formula; space group; functional; result
zirconium(IV) bromide (ZrBr4); P2/c; r²SCAN+rVV10; net magnetization 0.0 Bohr magnetons per atom
ordered Na0.25Li0.75I; Pmn21; r²SCAN+rVV10; formation enthalpy -1.4 eV per atom
W2IrN; P-6m2; r2SCAN meta-GGA; atomic volume 13 Å³ per atom
RbTlBi2S4; C2; r2SCAN meta-GGA; "conduction-band density of states effective mass 0.53 m_e; minimum directional electron effective mass 0.32 m_e; heaviest principal electron mass 1.45 m_e; interband spacing to the next-higher band at the electron band edge 0.27 eV; m*_DOS,h 0.68 m_e; hole effective mass in the lightest direction 0.41 m_e"